{"formula": "TiWC (112̄0) surface", "sg": "P3m1, no. 156", "case": "6.0 Å film", "xc": "GGA-PBEsol", "remark": "doubtful: it includes the strain energy of another functional's geometry", "surface energy [J/m²]": 3.64}
{"formula": "NaCl-type ScC (001) surface", "case": "4.6 Å film", "xc": "r²SCAN", "surface energy [J/m²]": 1.47}
{"formula": "zinc-blende InSb (110) surface", "case": "9.4 Å film", "xc": "PET-OMat-S (machine-learned potential)", "surface energy [J/m²]": 0.35}
{"formula": "CoZnTe₂ (101̄0) surface", "sg": "P3̄m1, no. 164", "case": "14.5 Å film", "xc": "SevenNet-l3i5 (machine-learned potential)", "surface energy [J/m²]": 0.26}
{"formula": "ScAlO₃ (112̄0) surface", "sg": "R3c, no. 161", "case": "5.1 Å film", "xc": "LDA", "remark": "doubtful: it includes the strain energy of another functional's geometry", "surface energy [J/m²]": 1.80}
{"formula": "YPtSb", "sg": "F-43m", "case": "(110) surface, 11.5 Å film", "xc": "r²SCAN", "surface energy [J/m²]": 1.24}
{"formula": "Hf2CoNi3Si4", "sg": "Cm", "case": "(010) surface, 7.4 Å film", "xc": "GGA-PBEsol", "remark": "doubtful: the cells may differ in a second way, such as a distortion that only some of them made, so their differences needn't come from the stated change", "surface energy [J/m²]": 2.53}
{"formula": "Pb4SnS5", "sg": "Immm", "case": "(010) surface, 5.8 Å film", "xc": "r²SCAN", "surface energy [J/m²]": 0.11}
{"formula": "GeHfO₄ (100) surface", "sg": "Cmmm, no. 65", "case": "6.6 Å film", "xc": "GGA-PBE", "surface energy [J/m²]": 0.60}
{"formula": "VO₂(B)", "case": "(001) surface, 12.3 Å film", "xc": "GGA-PBE", "surface energy [J/m²]": 0.36}
{"formula": "ScInGa₂O₆ (101̄0) surface", "sg": "P3̄m1, no. 164", "case": "5.7 Å film", "xc": "SevenNet-0 (machine-learned potential)", "surface energy [J/m²]": 0.73}
{"formula": "PtPdSi", "sg": "I-4m2", "case": "(100) surface, 6.1 Å film", "xc": "MACE-MPA-0 (machine-learned potential)", "remark": "doubtful", "surface energy [J/m²]": 1.29}
{"formula": "scotlandite (PbSO₃)", "case": "(010) surface, 10.8 Å film", "xc": "PBE+rVV10L", "remark": "doubtful: it includes the strain energy of another functional's geometry", "surface energy [J/m²]": 0.46}
{"formula": "LiBiO3", "sg": "R-3c", "case": "(11-20) surface, 10.8 Å film", "xc": "GGA-PBEsol", "surface energy [J/m²]": 1.15}
{"formula": "beta-RuP4", "sg": "P-1", "case": "(001) surface, 4.7 Å film", "xc": "r²SCAN", "surface energy [J/m²]": 1.51}
{"formula": "zinc-blende InP (110) surface", "sg": "F4̄3m, no. 216", "case": "22.8 Å film", "xc": "r²SCAN", "surface energy [J/m²]": 0.72, "experiment": "surface energy = 0.86 J/m² ((110) face, fracture surface energy)"}